Computed values

1. bare monoclinic HfO2(001), etch step Br2(g) → Br (on 1 Hf and 1 O) + Br (on 2 Hf) (Br2 breaking its Br-Br bond), 1.06 nm² cell: r2SCAN+rVV10 (remark: the saddle covers only a later part of the step; the surface is metastable, as it has a lower form) Br-Br distance at the transition state, a bond that the reaction breaks 3.44 Å, lower bound on ν‡, the imaginary frequency at the saddle point 57 1/cm